Calculated properties

lanthanum copper gold germanide LaCuAuGe₂ (I4̄m2) by LDA -> density of states within about 0.4 eV of the Fermi energy 0.280 states/eV per atom